Calculated properties

We ran SCAN on rock-salt calcium selenide and found that its directional harmonic mean hole mass ⟨1/m_h*⟩⁻¹ is 0.433 m_0.
We ran PBE+D3(BJ) on ZnCdC2O6 (space group R32) (superlattice, 2/2 stacking) and found that its directional harmonic mean hole mass ⟨1/m_h*⟩⁻¹ is 2.070 m_0.
We ran PBE on B1 cesium bromide (remark: doubtful) and found that its directional harmonic mean hole mass ⟨1/m_h*⟩⁻¹ is 1.667 m_0.
When ScNbO4 (scandium niobate) (space group Cmmm) is calculated with PBE, the directional harmonic mean hole mass ⟨1/m_h*⟩⁻¹ is 2.159 m_0.